Q: What does HSE06 on r²SCAN geometries give for an O atom (bonded to 2 In and 1 Ga; 3.31 Å from the defect) at an O vacancy holding one H (charge +1; as H on metal; the missing O was bonded to 2 Ga and 1 Zn; nearest metals Ga at 1.8 Å, Zn at 2.0 Å, Ga at 2.8 Å, In at 2.9 Å and In at 3.4 Å) in amorphous InGaZnO4 (remark: such values missed their lab check; a learned potential made the glass; includes a lasting rearrangement of the glass)?
A: The ¹⁷O quadrupole coupling constant (C_Q) is 6.34 MHz.